First-principles data

* GeSi4C5 (No. 8): r2SCAN average volume per atom 10.6 A^3/atom
* HfSTe (No. 216): r²SCAN0 average volume per atom 28.5 A^3/atom
* Sr2SnO4 (No. 64): rigid-ion Morse (force field) (remark: doubtful) average volume per atom 15.0 A^3/atom
* NbSSe (No. 160): r²SCAN+D3(BJ) average volume per atom 20.7 A^3/atom
* HfZrSe2Te2 (No. 8): rev-vdW-DF2 average volume per atom 27.5 A^3/atom
* Pb3Nb2O8 (No. 166): MS2 average volume per atom 16.0 A^3/atom
* La4InTe2S (No. 139): PBEsol average volume per atom 31.0 A^3/atom
* CrPt7 (No. 139): r2SCAN average volume per atom 15.1 A^3/atom